Q: What does r²SCAN give for N on the O site (site 1 of 7) in Fe<sub>2</sub>O<sub>14</sub>P<sub>4</sub>Pb [#2] (1/28 substitution) (remark: not the ground state)?
A: The net spin magnetization integrated over the cell is 19 Bohr magnetons and the highest spin magnetic moment among all atomic sites is 4.123 Bohr magnetons.

Q: What does LDA give for the (10-11) surface plane of geikielite (magnesium titanium trioxide) (16.7 Å slab)?
A: The conduction band minimum below the vacuum level is 3.14 eV.

Task: estimate the r²SCAN result for Ge<sub>5</sub>MoSi<sub>5</sub>W<sub>4</sub> [#8].
Answer: lattice parameter along the a axis 12.22 Å, lattice constant b 4.622 Å and c lattice constant 8.002 Å

Task: estimate the MACE-MPA-0 (machine-learned potential) result for Al on the Sn site in La<sub>2</sub>Pt<sub>3</sub>Sn [#194] (1/6 substitution).
Answer: substitutional energy -0.20 eV

Q: What does HSE06 give for Sb on the P site (4-fold site) in Cu<sub>4</sub>GeP<sub>3</sub>Sr<sub>2</sub> [#115] (1/12 substitution)?
A: The near-Fermi-level density of states (DOS, window half-width ≈ 0.4 eV) is 0.239 states/eV per atom.

Q: What does rev-vdW-DF2 give for the neutral As self-interstitial in AsB<sub>6</sub>P<sub>3</sub>Sb<sub>2</sub> [#8] (36-atom cell, chemical potentials of the pure elements) (remark: doubtful: it includes the strain energy of another functional's geometry)?
A: The formation enthalpy is 6.27 eV.

Task: estimate the HSE06 result for Y on the Ta site in 1T-tantalum disulphide [#164] (1/9 substitution) (remark: doubtful: it includes the strain energy of another functional's geometry).
Answer: substitutional energy -1.54 eV

Q: What does LDA give for CsCuF<sub>3</sub> (100) [#127] (6.4 Å slab) (remark: doubtful: it includes the strain energy of another functional's geometry)?
A: The E<sub>surf</sub> is 0.45 J/m2.

Task: estimate the WC result for ordered AgTe<sub>1.5</sub>S<sub>0.5</sub> (010) [#9] (6.0 Å slab).
Answer: workfunction 4.56 eV

Q: What does r²SCAN give for the neutral Hf vacancy in CuHfInPt [#216] (32-atom supercell)?
A: The average nearest-neighbor outward relaxation at the defect site is -0.563 Å and the maximum host-atom displacement is 1.196 Å.

Q: What does rMS-RPBEl give for Al<sub>12</sub>Cr (001) [#204] (7.5 Å slab)?
A: The net magnetic moment μ is 0.14 μ_B/atom.

Task: estimate the HSE06 result for Cu<sub>8</sub>Pd [#139].
Answer: near-Fermi-level density of states (DOS, window half-width ≈ 0.2 eV) 0.217 states/eV per atom